Zr5O2N (space group C2/c) was studied in r²SCAN, where its resistivity at 300 K equals 136.7 μΩ cm.